Calculated properties

| Formula | Case | Theory | Remark | Result |
|---|---|---|---|---|
| gas-phase reaction SbH2(SiH3) → SbH2 + SiH3 | - | a collision-limit estimate on r²SCAN-D4//PBE0-D3(BJ) | not checked against measurements | log10 of an upper bound on the high-pressure rate constant in s⁻¹ at 200 °C -7.7; log10 of an upper bound on the high-pressure rate constant in s⁻¹ at 300 °C -3.4; log10 of an upper bound on the high-pressure rate constant in s⁻¹ at 400 °C -0.3 |
| gas-phase reaction HfCl3(Me-amd) → HfCl3 + Me-amd | Me-amd: N,N'-dimethylacetamidinato | a collision-limit estimate on PBE0-D3(BJ) | not checked against measurements | log10 of an upper bound on the high-pressure rate constant in s⁻¹ at 200 °C -33.9; log10 of an upper bound on the high-pressure rate constant in s⁻¹ at 300 °C -24.7; log10 of an upper bound on the high-pressure rate constant in s⁻¹ at 400 °C -18.2 |
| gas-phase reaction Cu(nacnac)(N2) → Cu(nacnac) + N2 | nacnac: N,N'-dimethyl-2,4-pentanediiminato | a collision-limit estimate on ωB97M-V//PBE0-D3(BJ) | not checked against measurements; at the collision or kT/h limit | log10 of an upper bound on the high-pressure rate constant in s⁻¹ at 300 °C 13.1; log10 of an upper bound on the high-pressure rate constant in s⁻¹ at 400 °C 13.1 |
| the gas-phase reaction BMeCl2 → BCl2 + Me | - | a collision-limit estimate on CCSD(T)//PBE0-D3(BJ) | not checked against measurements | log10 of an upper bound on the high-pressure rate constant in s⁻¹ at 200 °C -30.0; log10 of an upper bound on the high-pressure rate constant in s⁻¹ at 300 °C -21.6; log10 of an upper bound on the high-pressure rate constant in s⁻¹ at 400 °C -15.6 |